Q: What does r2SCAN give for HfTiZnN in Cmcm?
A: The heat of formation is -1.2 eV/atom.

Q: What does r2SCAN give for fcc Pr in Fm-3m?
A: The heat of formation is 0.0 eV/atom.

Task: estimate the r2SCAN result for Zr₂MnFe₃ in P6₃/mmc.
Answer: heat of formation -0.2 eV/atom

Task: estimate the r²SCAN+rVV10 result for Ga₅P₃Te₃ in Pmm2.
Answer: heat of formation -0.4 eV/atom

Task: estimate the r²SCAN+D4 result for YO(NO₃) in Pcca.
Answer: heat of formation -1.9 eV/atom

Q: What does r²SCAN+rVV10 give for Ge4TeS3 in Pmn21?
A: The heat of formation is -0.1 eV/atom.

Q: What does r²SCAN+rVV10 give for Ag₂Cd₂SnSe₅ in C2/m?
A: The heat of formation is -0.4 eV/atom.

Task: estimate the r2SCAN result for MgPdSi in P6₃/mmc.
Answer: heat of formation -0.4 eV/atom

Q: What does r2SCAN give for Ca₂Pd₃Al in R-3m?
A: The heat of formation is -0.8 eV/atom.

Q: What does r2SCAN give for Ag₄Cu₈AuP₃S₁₆ in P1?
A: The heat of formation is -0.3 eV/atom.

Q: What does r2SCAN give for Ba₃Si₆O₉N₄ in P3?
A: The heat of formation is -2.6 eV/atom.

Task: estimate the r²SCAN+rVV10 result for CuMnTe₄ in P2₁/c.
Answer: heat of formation -0.2 eV/atom

Task: estimate the r2SCAN result for TaNi₂Ru in P4/mmm.
Answer: heat of formation -0.3 eV/atom

Task: estimate the r2SCAN result for TbCoSi in Pnma.
Answer: heat of formation -0.7 eV/atom

In experiments on CaAl2O4 (orthorhombic), the formation enthalpy is -2326 kJ/mol.
Task: estimate the r2SCAN result for CaAl₂O₄ in P4₁22.
Answer: heat of formation -3.1 eV/atom

Q: What does r²SCAN+rVV10 give for Cu₂ZrTe₃ in C2/m?
A: The heat of formation is -0.6 eV/atom.